Calculated properties

r2SCAN run on amorphous InGaZnO4 of low density (4.75 g/cm³), Zn atom (bonded to 3 O; 3.03 Å from the defect) at an O vacancy holding one H (charge +1; as H on metal; the missing O was bonded to 3 In; nearest metals In at 2.2 Å, In at 2.2 Å, In at 3.0 Å, Zn at 3.2 Å and In at 3.7 Å) (remark: not checked against measurements; a learned potential made the glass; without the cell's charged background, about 0.2 eV higher per unit of positive charge; with the core hole its sign may differ) finished: initial-state contribution to the Zn 1s binding energy shift from the average over Zn atoms in the defect-free film = 0.78 eV, initial-state Zn 1s core-level binding energy shift relative to the same atom in the defect-free structure = 0.21 eV